Computed values

HSE06 run on Sr3Ca3SnSi2 in P-62c (remark: doubtful: it includes the strain energy of another functional's geometry) finished: formation energy referenced to the P-62m phases of SrCaSn and SrCaSi = 11.43 meV atom⁻¹